When MnRbBr3 [P63cm] is calculated with r2SCAN+U+rVV10, the density of states effective mass for electrons is 5.0 m₀, the effective density of states in the conduction band at 300 K is 2.8e+20 cm^-3, the energy separation to the next conduction band of the same spin is 0.00 eV, the hole mass is 7.4 m₀, the valence band DOS mass is 11 m₀ and the valence band effective density of states N_v at 300 K is 8.5e+20 cm^-3.

We ran r²SCAN on AlInScY [P4mm] and found that its width of the hyperbolic region is 0.00 eV and its mean ε2 over 800–2500 nm (interband only, no Drude term) is 29.